compound & space group & functional & result \\
\hline
RbSnH & P21/m & r2SCAN+rVV10 & conduction-band effective mass along b 0.078 m_e; effective electron mass at 14° to the ab-plane normal 0.29 m_e; electron effective mass at 14° from the a axis 3.5 m_e \\
C5H10N2O5 & C2/c & r2SCAN+rVV10 & effective electron mass at 31° to the ab-plane normal 3.2 m_e; electron effective mass along an axis tilted 13 degrees from [101] 6.1 m_e; conduction-band effective mass along b 7.9 m_e \\
thallium uranium oxide TlU₃O₉ & Cmmm, no. 65 & r2SCAN+U & me*[100] 16 m_e; electron mass parallel to the c-axis 21 m_e \\
C₁₂H₁₀N₂S₆ & P1̄, no. 2 & r2SCAN+rVV10 & conduction-band effective mass along b 4.1 m_e \\
yttrium titanium telluride Y₂TiTe₄ & C2/m, no. 12 & r2SCAN+rVV10 & electron m* at 2° relative to the c axis 0.56 m_e; conduction-band effective mass along b 1.3 m_e; effective electron mass at 2° to the a* axis 2.5 m_e \\
KGdCO₃F₂ & Fddd, no. 70 & r2SCAN & electron mass parallel to the c-axis 11 m_e; conduction-band effective mass along b 42 m_e \\
SbOCl & P21/c & r2SCAN & effective electron mass at 4° to the a* axis 0.73 m_e; electron m* at 4° relative to the c axis 2.1 m_e; conduction-band effective mass along b 2.7 m_e \\
thorium tantalum oxide ThTa₄O₁₂ & I4/mmm, no. 139 & r2SCAN & electron eff. mass (ab plane) 0.48 m_e; electron mass parallel to the c-axis 0.63 m_e \\
K2LiNp2S6 & C2/m & r2SCAN+rVV10 & conduction-band effective mass along b 1.8 m_e; me*[100] 5.8 m_e \\
Sr2Pb2CuFeO6 & Pmc21 & r2SCAN+U & electron mass parallel to the c-axis 0.67 m_e; me*[100] 0.93 m_e; conduction-band effective mass along b 1.0 m_e \\
C₅HBrClN₃S & P2₁/c, no. 14 & r2SCAN+rVV10 & me*[100] 3.7 m_e; conduction-band effective mass along b 13 m_e; electron mass parallel to the c-axis 14 m_e \\
C₆H₂₀CuN₁₀ & P1̄, no. 2 & r2SCAN+rVV10 & me* along [011] 9.1 m_e; electron effective mass along an axis tilted 22 degrees from [101] 34 m_e \\